Calculated properties

- Co2 Ge2 Nd1 (space group I4/mmm), (001) facet: RPBE ΔE_ads of undissociated CO2 at the RPBE level -1.73 eV
- Ir5 Sc1 (space group Cmmm), (131) facet: RPBE ΔE_ads of undissociated CO2 at the RPBE level -0.61 eV
- Al1 Ta1 Zn1 (space group Amm2), (100) facet: RPBE ΔE_ads of undissociated CO2 at the RPBE level -1.18 eV
- LuNiGa4 (space group Cmcm), (010) surface: RPBE ΔE_ads of undissociated CO2 at the RPBE level -0.19 eV